Computed values

Q: What does GGA-PBEsol give for ordered Ge$_{0.5}$Si$_{0.5}$O$_2$ (space group Cmmm, no. 65) (-1.5% biaxial strain in the (001) plane) (remark: without LO-TO splitting)?
A: The top optical phonon is 903 cm-1.

Task: estimate the GGA-PBE result for MgZnO2 (space group Pmn21) (-1% biaxial strain in the (001) plane).
Answer: mean electron mass 0.26 m_e

Q: What does rev-vdW-DF2 give for SnMoSe$_4$ (space group P-6m2, no. 187) (-3% biaxial strain in the (0001) plane)?
A: The lattice constant a is 3.416 Å, the lattice constant c is 13.42 Å, the density is 6.495 g/cm³, the mean distance to the nearest neighbour is 2.665 Å, the shortest distance from Sn to its first shell of neighbours is 2.766 Å and the longest distance from Sn to its first shell of neighbours is 2.766 Å.

Q: What does GGA-PBEsol give for Ca$_2$SiO$_4$ (space group P2$_1$/c, no. 14) (-4.5% uniaxial strain along [100])?
A: The energy relative to the unstrained cell is 9.899 meV/atom and the uniaxial stress, positive in tension is -4.940 GPa.

Task: estimate the r²SCAN result for PbSrSn$_2$O$_6$ (space group Fm-3m, no. 225).
Answer: computed smallest direct gap 2.236 eV

Q: What does rigid-ion Morse (force field) give for ordered Ge$_{0.25}$Si$_{0.75}$O$_2$ (space group P2/m, no. 10) (+2% biaxial strain in the (010) plane)?
A: The energy relative to the unstrained cell is 8.178 meV/atom and the mean in-plane stress, positive in tension is 7.242 GPa.

Task: estimate the PBE0 result for Cu$_2$InGaO$_4$ (space group C2/m, no. 12) (at 5 GPa).
Answer: computed smallest direct gap 3.067 eV

Q: What does MACE-MPA-0+D3(BJ) (machine-learned potential) give for Bi$_3$SbSe$_6$ (space group R-3m, no. 166)?
A: The bulk modulus is 37 GPa.

Q: What does GGA-PBEsol give for CdZnSeTe (space group R3m, no. 160) (+1% uniaxial strain along [1-100])?
A: The lattice constant a is 4.328 Å, the lattice constant c is 20.98 Å, the density is 5.667 g/cm³, the mean distance to the nearest neighbour is 2.538 Å, the shortest distance from Cd to its first shell of neighbours is 2.643 Å and the longest distance from Cd to its first shell of neighbours is 2.804 Å.

Task: estimate the RPBE+D3(BJ) result for Sn$_3$S$_2$Se$_4$ (space group R3, no. 146) (at 0.5 GPa).
Answer: computed smallest direct gap 0.899 eV

Task: estimate the GGA-PBEsol result for monoclinic WO$_3$ (space group P2$_1$/c, no. 14) (+1.6% biaxial strain in the (001) plane, other dimensions held) (remark: doubtful).
Answer: hole mass (harmonic mean over directions) 1.691 m_e

Experiment gives unstrained Ni (Fm-3m) a saturation moment per atom of 0.62 μB (0 K).
Q: What does GGA-PBE give for Ni (space group Fm-3m) (+2.25% shear strain between [110] and [001])?
A: The net moment is 0.6 μB/atom.